At the r²SCAN, from the optical spectrum level, La2Zn5Sn in Cmcm shows a plasma energy of the free electrons of 2.74 eV.